{"formula": "a bilayer of α-In2Se3-type Al2Te3 (fourfold side down) sliding from AbBcA BaAcB to AbBcA CbBaC stacking", "case": "sites lettered from the bottom, anions in capitals", "xc": "LDA", "remark": "not checked against measurements; rough, as the gap is nearly or fully closed", "change in the electrostatic potential step (top vacuum minus bottom vacuum) [mV]": 31.7, "switchable 2D polarization (half the absolute change in out-of-plane dipole moment per unit area) [pC/m]": 0.140, "peak interlayer shear stress (out of AbBcA BaAcB stacking) [MPa]": 315}